r²SCAN gives a Cu$_{2}$SnSe$_{2}$S(100) slab [Cmc2$_{1}$, No. 36] an E$_{vac}$ − E$_{VBM}$ of 4.87 eV. r²SCAN+rVV10 predicts that a Pb$_{3}$V$_{2}$O$_{8}$(0001) slab [R$\bar{3}$m, No. 166] has an E$_{vac}$ − E$_{VBM}$ of 5.59 eV. r²SCAN gives an InSiS$_{3}$(0001) slab [P$\bar{3}$1m, No. 162] an E$_{vac}$ − E$_{VBM}$ of 6.56 eV. r²SCAN predicts that the (110) surface of TaMo2O6 [P42/mnm] has an E$_{vac}$ − E$_{VBM}$ of 5.30 eV.